DFT results

formula	symmetry	case	theory	remark	result
MgFe2Pd9	P4/mmm	Ru substituting for Fe, 1 in 8	PBEsol	doubtful	net spin magnetic moment per cell 32.68 μB
LaYPdCu	F-43m	Li substituting for Cu, 1 in 8	r2SCAN+rVV10	-	energy of substitution 0.38 eV
Co2PdNi6 (001) surface	C2/m, #12	d_slab = 21.3 Å	PBEsol	-	mean nearest-neighbor separation 2.416 angstrom; extent of the slab's atomic coordinates along the surface normal 20.32 angstrom; smallest interatomic separation 2.321 angstrom
SnZnS2	Cm, #8	2D slab, 2L	r2SCAN+D3(BJ)	doubtful	CBM depth below vacuum 4.07 eV
ordered In0.4Al0.6P0.4As0.6	Imm2, #44	As_P^× (next to 4 Al), 30-atom cell, μi = μi(pure element)	PBEsol	-	formation enthalpy 0.19 eV
silver astatide (AgAt)	F-43m, #216	(110) face, d_slab = 9.4 Å	HISS	-	calculated E_gap 2.52 eV
YNiP2	I-4m2	(100) surface, 9.4 Å film	HSE06	doubtful: it includes the strain energy of another functional's geometry	surface formation energy 1.68 J m⁻²
Mo3NiB3	Cmcm, #63	Nb_Mo (15-fold site), substitution level 1/18	r2SCAN	-	energy of substitution -0.67 eV
TiZn (101) surface	P4/mmm, #123	d_slab = 9.0 Å	LDA	-	electronic DOS in a window of about ±0.2 eV centered on the Fermi energy 1.370 states/eV per atom
Ca2Mg3Ir	P6_3/mmc, #194	Na_Ca, substitution level 1/12	r2SCAN+D3(BJ)-ATM+SOC	-	electronic DOS in a window of about ±0.4 eV centered on the Fermi energy 0.546 states/eV per atom
Be2HgZnS4	Cm	-	MACE-MPA-0 (machine-learned potential)	-	bulk modulus B 71 GPa
ordered CaSnAs0.5P0.5	P4mm, #99	-	PBEsol	-	wavenumber of the lowest-lying optical phonon at the Brillouin zone centre (negative if imaginary) 36.48 cm^-1